hafnium zirconium nitride HfZr2N3 (#139), (100) in-plane biaxial strain of -1% by GGA-PBEsol => volume 11 Å³/atom